Calculated properties

According to DFT-PBEsol, a single Ta adatom at an A step (with a square microfacet) of Rh(111) (remark: the adatom is metastable, as it's lower once it enters or rearranges the surface) has a distance to the nearest Rh atom at the step's foot of 2.42 Å, an AIM atomic charge at the step's foot of 1.18 e and a magnitude of the Hirshfeld spin moment at the step's foot of 0.00 Bohr magnetons.
According to r²SCAN+rVV10, an isolated Mo atom adsorbed on Cu(111) covered by two pseudomorphic Rh overlayers (remark: the adatom is metastable, as it's lower once it enters or rearranges the surface; the adatom is partly embedded, or the surface buckles under it; probably depends on the cell's size; the slab's magnetism may be an artefact; the added element's arrangement is assumed) has a minimum adatom–Rh distance in the ground-state adsorption geometry of 2.39 Å, a vertical adatom height in the most favourable adsorption site, referenced to the clean surface's outermost atom of 0.89 Å, a QTAIM (Bader) charge at the minimum-energy site of 0.88 e and an unsigned Hirshfeld spin moment of the adatom in its ground-state adsorption site of 0.63 Bohr magnetons.